{"formula": "Au₄Ag₃Sn₂", "sg": "C2/m", "xc": "PBEsol", "atomic volume [Å3/atom]": 18.2}
{"formula": "GaAl₆P₇", "sg": "R3", "case": "neutral interstitial Cu atom, 28 atoms per supercell, pure elements as reference", "xc": "r2SCAN+rVV10", "remark": "doubtful: it includes the strain energy of another functional's geometry", "formation energy E_f [eV]": 2.15}
{"formula": "Ta₃Pt₄(110)", "sg": "I4/mmm", "case": "thickness t = 4.7 Å", "xc": "r2SCAN", "surface formation energy [J/m2]": 1.96}
{"formula": "YMn₂Si", "sg": "R3m", "xc": "PBEsol", "softest optical mode frequency at q = 0 (negative if unstable) [cm-1]": 141.9}
{"formula": "PtAg₃", "sg": "Pm3̄m", "case": "Au dopant on an Ag site, 1 in every 24 substituted", "xc": "OFR2", "average DOS within approximately ±0.4 eV of the Fermi level [states/eV per atom]": 0.338}
{"formula": "Fe₃Co₂Ni", "sg": "P4mm", "xc": "HSE06", "computed electronic band gap [eV]": 0.00}
{"formula": "HfZr₂TaN₄", "sg": "P3m1", "case": "neutral Ta vacancy, 32 atoms per supercell, pure elements as reference", "xc": "PET-OMat-S (machine-learned potential)", "formation energy E_f [eV]": 2.37}
{"formula": "Ti3Mo2Cu", "sg": "P4/mmm", "case": "neutral Cu-on-Mo antisite, 24-atom cell, from the pure elements", "xc": "PBEsol", "formation energy E_f [eV]": -0.10}
{"formula": "Mn2FeGa", "sg": "Fm-3m", "xc": "PBEsol", "softest optical mode frequency at q = 0 (negative if unstable) [cm-1]": 211.5}
{"formula": "orthorhombic perovskite scandium orthoaluminate", "expt.": "shear modulus = 140 GPa (perovskite, isotropic aggregate), longitudinal speed of sound = 10.08 km/s (perovskite, isotropic aggregate), transverse speed of sound = 5.72 km/s (perovskite, isotropic aggregate)", "xc": "PBEsol", "Hill shear modulus [GPa]": 123.5, "polycrystalline Young's modulus (Hill) [GPa]": 311.8, "Poisson's ratio (Voigt–Reuss–Hill average)": 0.263, "polycrystalline longitudinal sound velocity [km/s]": 9.442, "S-wave velocity of the polycrystalline material [km/s]": 5.356, "θD^el [K]": 844.5}
{"formula": "SrAu₃Si₂(100)", "sg": "C2/m", "case": "thickness t = 7.3 Å", "xc": "rev-vdW-DF2", "average DOS within approximately ±0.2 eV of the Fermi level [states/eV per atom]": 0.373}
{"formula": "Hf₂Mn₃Ge(101̄0)", "sg": "P6₃/mmc", "case": "thickness t = 4.3 Å", "xc": "PBEsol+SOC", "remark": "doubtful", "magnetic moment per atom [μB per atom]": 0.00}
{"formula": "Na₂PdH₄", "sg": "I4/mmm", "case": "neutral Na vacancy, 28 atoms per supercell, pure elements as reference", "xc": "MS1", "remark": "doubtful: it includes the strain energy of another functional's geometry", "formation energy E_f [eV]": 3.74}
{"formula": "BaPd₂GaSb", "sg": "P4/nmm", "xc": "r2SCAN", "average DOS within approximately ±0.2 eV of the Fermi level [states/eV per atom]": 0.613}
{"formula": "Na₂CrF₄(010)", "sg": "P2₁/c", "case": "thickness t = 4.7 Å", "xc": "PBEsol", "magnetic moment per atom [μB per atom]": 0.57}
{"formula": "V4Al3", "sg": "I4/mmm", "xc": "PBEsol", "atomic volume [Å3/atom]": 14.0}